reaction MoO2(acac)2* → MoO2(acac)* + acac* on Mo(111), acac: acetylacetonate | optB88-vdW//rev-vdW-DF2 (remark: the same calculation in rev-vdW-DF2 missed its lab check; no saddle, as the path falls straight to the products) | maximum energy along the proposed reaction path, relative to the adsorbed reactant 0.17 eV
reaction Ni(CH2CHCH2)(Cp)* → Ni(Cp)* + CH2CHCH2* on Ni/Si-terminated NiSi(111) precovered with 7.8 Ni per nm², 1.16 nm² of surface per periodic cell | RPBE//rev-vdW-DF2 (remark: an adsorbed state may be short-lived; the barrier may be far too high, as the top wasn't joined to the reactant; a lower path, on which other bonds change too, may exist; no saddle, as the path falls straight to the products; the top lies below the separated reactants or products) | maximum energy along the proposed reaction path, relative to the adsorbed reactant -0.02 eV